Computed values

A neutral Hg vacancy in HgZn3S3Te (space group Cm) (32-atom cell) was studied in mTASK (remark: doubtful: the moment doesn't fit the electron count, so bands are partly filled on this k-mesh), where its computed largest energy gap near the Fermi level equals 0.681 eV and its computed E_LUMO − E_HOMO equals 0.000 eV.
A Mg substitutional on In in Cr1 In1 O2 (space group R-3m) (1 of 7 replaced) was studied in DFT (r2SCAN) (remark: doubtful: it includes the strain energy of another functional's geometry), where its substitutional energy equals -0.89 eV.
A Na substitutional on K in Cl2 I1 K1 (space group P63/mmc) (1 of 8 replaced) was studied in DSH, where its computed largest energy gap near the Fermi level equals 4.993 eV and its computed E_LUMO − E_HOMO equals 4.993 eV.
Within r²SCAN+D3(BJ), Hf1 S7 Se1 Sn3 (space group R3m) is found to have a computed largest energy gap near the Fermi level of 0.911 eV and a computed E_LUMO − E_HOMO of 0.911 eV.
Within DFT (r2SCAN), a neutral N monovacancy (site 7 of 8) in Al1 Ga6 In1 N8 (space group P3m1) (48-atom host supercell) is found to have an avg. 1NN radial relaxation around the defect (+ outward, − inward) of -0.042 Å and a maximum change in position of a host atom of 0.088 Å.
Cd4 Se5 Sn1 (space group I4/mmm) was studied in DFT-PBEsol, where its lowest zone-center optical phonon frequency (negative if imaginary) equals 32.56 cm⁻¹.
Al5 Ba1 In1 Sr4 (space group P-6m2) was studied in hybrid DFT (HSE06), where its electronic DOS in a window of about ±0.4 eV centered on the Fermi energy equals 0.504 states/eV per atom.
Au substituting for Cu in LaCu4Ga (space group F-43m) (1 in 16) was studied in DFT (LDA) (remark: doubtful: it includes the strain energy of another functional's geometry), where its substitutional energy equals -0.47 eV.
A Ta substitutional on Hf (15-fold site) in Al1 Hf5 Sn2 (space group C2/c) (1 of 20 replaced) was studied in rev-vdW-DF2 (remark: doubtful: it includes the strain energy of another functional's geometry), where its substitutional energy equals 0.67 eV.
A Sn substitutional on Al in Al1 As2 In5 P4 (space group Pm) (1 of 4 replaced) was studied in DFT (r2SCAN) (remark: doubtful), where its substitutional energy equals 1.89 eV.
The (101) surface plane of Al1 As1 Zr4 (space group P4/mcc) (6.3 Å slab) was studied in PET-OMAD-S (machine-learned potential), where its surface energy γ equals 1.72 J/m2.
Al5 Co4 Ir1 (space group C2/m) was studied in DFT-PBEsol, where its electronic DOS in a window of about ±0.4 eV centered on the Fermi energy equals 0.472 states/eV per atom.